Compound, Space group, System, Functional, Remark, Result
bare (110)-oriented Mo, -, "band of the umbrella of CH3 bonded to C (4 modes per cell) at the reacting site after the step SiH3(NiPr2) → SiH3* + NiPr2*, 1.1 nm² per periodic cell", r2SCAN+rVV10, such values missed their lab check in r2SCAN+rVV10; the product may have lower forms, intensity-weighted band center in the harmonic approximation 1389 cm^-1; harmonic wavenumber with deuterium substituted for hydrogen 1111 cm^-1
scission of the Si-N bond of SiF3-NHSiH3 (a Si3N4 model cluster) by NH2O⁻ in aqueous solution, -, "1 M etchant, 3 more waters treated explicitly, associative channel", ωB97M-V/SMD//B3LYP-D4, this method missed its lab check, "electronic energy of transition state 2, where the silicon–oxygen bond forms, relative to infinitely separated reactants -83.5 kJ mol⁻¹"
bare (0001)-oriented Ru, -, "band of the skeletal bend at N bonded to two C and two Ru (mixed with the skeletal bend at Ru bonded to N and 9 Ru; the 3rd highest in wavenumber of 3 such; one mode per cell) at the reacting site before the step NMe2* → MeN=CH2* + H* (earlier: NMe2 is adsorbed alone), 1.0 nm² per periodic cell", rev-vdW-DF2, such values missed their lab check in r2SCAN+rVV10, harmonic vibrational frequency 293 cm^-1
the aqueous equilibrium [TiO(C2H5NO2)(H2O)4]²⁺ + C2H5NO2 ⇌ [TiO(C2H5NO2)2(H2O)3]²⁺ + H2O, -, "ligand, in any protonation state: glycinate", LC-ωPBE-D3(BJ)/SMD//B3LYP-D4 with no outer waters, "not checked against measurements, and ωB97M-V/SMD's mean absolute error on binding constants is 9.3 log units", log_10 K (25 °C) 7.4
amorphous In-Ga-Zn oxide (In:Ga:Zn = 5:1:3), -, "In atom (bonded to 5 O; to 6 O without the defect; 2.87 Å from the defect) at interstitial H (charge +1; as a hydroxyl; nearest metals Ga at 2.3 Å, In at 2.5 Å, Ga at 2.8 Å, In at 2.9 Å and Zn at 3.0 Å)", r²SCAN, "such values missed their lab check, which had only other elements; a learned potential made the glass; includes a lasting rearrangement of the glass", ¹¹⁵In nuclear quadrupole coupling constant (C_Q) 240 MHz; η (EFG) 0.55
oxygen vacancy in amorphous Sn–Zn–O (Sn:Zn = 1:2), -, "mean over sites, E_F = E_c, versus ½O2", HSE06 (relaxed in HSE06), a learned potential made the glass; not checked against measurements, formation energy of the defect in the +2 charge state 3.28 eV
the aqueous cleavage of the Ga-N bond of GaCl2(H2O)-NHGa(OH)2(H2O) (a cluster model of GaN) by OH⁻, -, "3 further explicit waters, etchant at 1 mol/L, hydrolysis", r2SCAN-D4/SMD//B3LYP-D4, "this method missed its lab check; the change with temperature is unreliable; the metal has fewer neighbors than in many solids, so may react far more easily than its film; the metal may hold too few waters; ωB97M-V's barriers on metals are below measured ones; forms with a further bridge, which can be much lower, were left out", "log10 k (Eyring, per bond, k in s⁻¹, 80 °C, 1 M etchant) 4.1"
"hydroxylated α-Al2O3(0001), with 15.3 bridging OH per nm²", -, "band of the O-H stretch of OH bonded to two Al (the lower in wavenumber of 2 such; one mode per cell) at the reacting site before the step Ru(chd)(CO)3 → Ru(chd)(CO)2* + CO (chd = 1,3-cyclohexadiene), 1.4 nm² cell", r2SCAN+rVV10, not checked against measurements, absolute IR intensity A per cell (E-field perpendicular to the surface) 7.2 km/mol
one N guest atom on free-standing monolayer 1H-MoS2 with a top-and-bottom pair of V_S (closest possible), -, -, rev-vdW-DF2 on r2SCAN+rVV10 geometries, "r2SCAN+rVV10 missed the one such barrier measured; bonds of the sheet break open; only between two bound sites, not for getting free; leaving the opening costs more; partly strain, at r2SCAN+rVV10's lattice constant", energy barrier for passing through the sheet from the landing site 0.30 eV
2H-tungsten diselenide, "P6_3/mmc, #194", "defect pair of a niobium-for-tungsten substitution and an oxygen-for-selenium substitution, 2H polytype, at the measured lattice, charge -1, Cs symmetry, local vibrational mode: the 2nd highest of 5", RPBE, -, harmonic frequency 477 cm^-1
Ta4N3, I4/mmm, "Re on Ta's site, vacancy-ordered rock-salt structure, the lowest of the inequivalent sites", r²SCAN, -, Re Bader charge 0.46 e; μ(Re) 0 μ_B; relaxation volume -2.5 Å^3; shortest Re-N interatomic distance 2.12 angstrom
"aqueous etch step in which water, assisted by NH3, cleaves the Si-Si bond of the Si cluster model Si(SiH3)2(OH)-SiH3", -, "explicit solvation by 3 extra waters, 1 molar etchant, direct channel, not via an adduct", r2SCAN-D4/SMD//B3LYP-D4, this method missed its lab check; the change with temperature is unreliable, "log10 k (Eyring, per bond, k in s⁻¹, 80 °C, 1 M etchant) 2.8"